Calculated properties

Q: What does CHGNet 0.3.0 (machine-learned potential) give for SnGeO4 (space group I41/a)?
A: The cell volume per atom is 10.8 A^3/atom.

Q: What does rigid-ion Morse (force field) give for ordered Sn0.25Si0.5Ge0.25O2 (space group #6)?
A: The cell volume per atom is 9.5 A^3/atom.

Q: What does hybrid DFT (HSE06) give for a (010) film of PtAuSn8 (about 12 Å thick (on the ordered crystal's own axes), with Pb for the outermost Sn)?
A: The WF is 3.60 eV.

Q: What does PBE+rVV10L give for the (11-20) surface plane of NiLiSSe (space group #156) (6.9 Å film)?
A: The WF is 4.88 eV.

Q: What does revPBE give for a thin film exposing the (001) face of manganese monoboride (about 8 Å thick)?
A: The WF is 4.46 eV.

Q: What does DFT (r2SCAN) give for zirconium monosulfide (space group #194)?
A: The ΔHf is -1.78 eV atom⁻¹.

Task: estimate the PET-OMat-S (machine-learned potential) result for a Pb-for-Ta substitution (Pb_Ta) in ordered Nb0.5Ta0.5C (space group #123) (1 in 8).
Answer: substitution energy 7.69 eV

Task: estimate the DFT (PBE) result for the (010) surface plane of TiZrHfN3 (space group #44) (4.5 Å film).
Answer: average nearest-neighbor distance ⟨dNN⟩ 2.172 Å, extent of the slab's atomic coordinates along the surface normal 2.507 Å and min. internuclear distance 2.150 Å